DFT results

Formula & Symmetry & System & Functional & Remark & Result \\
\hline
hcp Sc(0001) surface & - & Sc-terminated, with Sc beneath & DFT (r2SCAN) & - & surface energy 1.3 J/m^2 \\
hexagonal KAg$_{5}$S$_{3}$ & P-62c & N atom occupying a S lattice site (N$_\text{S}$), Wyck. 6h, x/a = 0.45, y/b = 0.22, z/c = 0.25 & r2SCAN with HSE06 band edges & - & ZPL energy for hole capture by the -1 charge state 0.97 eV; Franck–Condon relaxation energy on hole trapping by the -1 charge state 0.39 eV; average phonon energy for hole capture in charge state -1 18 meV; lower bound on the electron–phonon coupling strength (Huang–Rhys S) for hole capture at defect charge -1 22.0; crossing-point barrier for nonradiative multiphonon hole capture by the center in charge state -1 0.21 eV; emission maximum assuming radiative hole capture by a center of charge -1 0.58 eV \\
orthorhombic TiGeSi(010) surface & Fdd2 & TiGeSi-terminated, with TiGeSi beneath & DFT (r2SCAN) & - & surface energy 1.9 J/m^2 \\
AuAlIn & Fm-3m & random solid solution & DFT (r2SCAN) & - & enthalpy of mixing 54.6 meV atom⁻¹; interaction parameter Ω 0.328 eV per shared site; density ρ 9.05 g cm⁻³; V/V$_{Vegard}$ − 1 -0.1 % \\
monoclinic SbAsO$_{4}$ & P2$_{1}$/m & Si atom occupying an As lattice site (Si$_\text{As}$), growth conditions most conducive to defect formation & r2SCAN+rVV10 with HSE06 band edges & further charges may be stable & formation energy ΔE$_{f}$ with the Fermi level at the center of the bandgap 0.28 eV \\
orthorhombic C$_{4}$H$_{7}$ClN$_{2}$Na$_{2}$O$_{4}$S & Imma & C vacancy (V$_\text{C}$), Wyck. 8h, x/a = 0, y/b = 0.18, z/c = 0.28 & r2SCAN+rVV10 with HSE06 band edges & - & ZPL of the conduction-band-to-defect transition (initial charge state 0) 2.32 eV; lattice reorganization energy λ (e⁻ capture, initial q = 0) 1.87 eV \\
Ag5SiO4 & Pnnm & (100) surface, ending in 2 Ag over Ag2O & DFT (r2SCAN) & - & surface energy 0.8 J/m^2 \\
triclinic ZnIn$_{2}$Se$_{2}$S$_{2}$ & P1 & antisite Se on the S sublattice (Se$_\text{S}$), at (0.35, 0.37, 0.25) on Wyckoff site 1a, growth optimized to form this defect & r2SCAN+rVV10 with HSE06 band edges & - & defect formation energy at the valence band maximum (q = 0) -0.05 eV \\
trigonal Ce(HPO$_{3}$)$_{2}$ & P-3m1 & - & r2SCAN+rVV10 & - & layer strain upon isolation from the bulk -0.6 %; centre-to-centre layer separation in the crystal 5.19 Å; min. interlayer contact length 3.01 Å \\
tetragonal Sr$_{2}$CaBN$_{3}$ & P4/mmm & C atom occupying a N lattice site (C$_\text{N}$), Wyckoff site 2h, x = 0.5, y = 0.5, z = 0.34, growth conditions giving the lowest defect formation energy & r2SCAN with HSE06 band edges & - & defect formation energy at the valence band maximum (q = 0) 2.23 eV; defect formation energy at the valence band maximum (q = -1) 2.23 eV \\
orthorhombic BeSiN2 & Pna21 & Si vacancy & r2SCAN with HSE06 band edges & - & (-3/-4) transition level above the valence band 4.56 eV; (-3/-4) transition level below the conduction band 1.95 eV \\
tetragonal LaBiCu$_{2}$O$_{2}$Se$_{2}$ & P4mm & La vacancy (V$_\text{La}$) & DD-RSH-CAM & - & (0/-1) acceptor level above the valence band 0.01 eV; (0/-1) acceptor level below the conduction band 1.29 eV; (-1/-2) double acceptor level above the valence band 0.04 eV; (-1/-2) double acceptor level below the conduction band 1.26 eV; (-2/-3) triple acceptor level above the valence band 0.09 eV; (-2/-3) triple acceptor level below the conduction band 1.21 eV \\